DFT results

According to DFT-PBEsol, BaLiS3Y (P21/m, #11) has a heat of formation of -2.0 eV per atom.